HfO$_{4}$Pt (#65) | DFT (r2SCAN) | magnetic moment: 0.00 μ_B/atom